Simulation summary

Ti8C3N2 in C2/m
functional: PET-MAD-S 1.6 (machine-learned potential)
polycrystalline shear modulus in the Voigt-Reuss-Hill approximation: 119.1 GPa
E_VRH: 290.2 GPa
ν_VRH: 0.218
aggregate compressional wave velocity V_P: 8.361 km/s
speed of sound (shear waves, polycrystal): 5.019 km/s
Debye temperature from elastic wave velocities: 720.4 K

orthorhombic Ti2TaSi6 in C222, orthorhombic
functional: OFR2
electronic DOS in a window of about ±0.4 eV centered on the Fermi energy: 0.308 states/eV per atom

orthorhombic Zn3S2Te in Imm2, orthorhombic, neutral Zn vacancy (next to 2 S and 2 Te), 30 atoms/cell
functional: HSE06
calculated maximum bandgap in the neighbourhood of the Fermi energy: 1.670 eV
calculated HOMO-LUMO energy gap ΔE_HL: 1.670 eV

A15 Cr3Rh, vanadium on the Cr site, 1 out of 24
functional: MACE-MPA-0 (machine-learned potential)
energy of substitution: -0.52 eV

Pb4S3Se in P21/m, (010) surface, 10.5 Å film
functional: HISS+SOC
remark: doubtful: it includes the strain energy of another functional's geometry
γ_surf: 0.30 J m⁻²

WO3 in P4/nmm, La substituting for W, 1 in 8
functional: r2SCAN
remark: doubtful
calculated maximum bandgap in the neighbourhood of the Fermi energy: 0.831 eV
calculated HOMO-LUMO energy gap ΔE_HL: 0.831 eV
measured: WO3 (P21/c): band gap 2.7 eV (n-type)

Ti3IrRh2 in P4/mmm, (101) surface, 8.4 Å film
functional: r2SCAN
electronic DOS in a window of about ±0.2 eV centered on the Fermi energy: 0.587 states/eV per atom

rhombohedral Ba2AgSi (11-20) surface in R3m, rhombohedral, film 9.1 angstroms in thickness
functional: PBEsol
electronic DOS in a window of about ±0.2 eV centered on the Fermi energy: 0.783 states/eV per atom

tetragonal YZnGa2 in P4/mmm, tetragonal, neutral Y self-interstitial, 32-site supercell, all Δμ = 0 relative to the elemental phases
functional: HSE06
remark: doubtful: it includes the strain energy of another functional's geometry
E_f: -0.13 eV

rhombohedral ScNi3PtAu in R3m, rhombohedral
functional: LDA
remark: doubtful: it includes the strain energy of another functional's geometry
mixing enthalpy with respect to F-43m ScNi4Au and F-43m ScPt4Au: -40.59 meV atom⁻¹

tetragonal Pd4Ni4Pt in I4/mmm, tetragonal
functional: LDA
magnetic moment: 0.50 μB per atom

monoclinic WSTe in Cm, monoclinic, neutral antisite Te on the S sublattice (site 4 of 4), 24-site supercell, all Δμ = 0 relative to the elemental phases
functional: optB88-vdW
E_f: 1.24 eV

Y2Pd3AuZn10 in Cm
functional: PBEsol
formation energy from the elements: -0.40 eV atom⁻¹

delafossite PtCoO2, Ni on the Co site, 25% Ni-doped
functional: PBEsol
spin polarisation near the Fermi level: 35.58 %
net magnetic moment of the simulation cell (spin only): 1.319 Bohr magnetons
largest on-site spin moment: 0.922 Bohr magnetons

SnGeTe3 in Ima2, (010) surface, 6.3 Å film
functional: HSE12
electronic DOS in a window of about ±0.2 eV centered on the Fermi energy: 0.109 states/eV per atom

Fe2Si3 in P-3m1, neutral Si vacancy (11-fold site), 30-atom cell
functional: r2SCAN
electronic DOS in a window of about ±0.4 eV centered on the Fermi energy: 0.657 states/eV per atom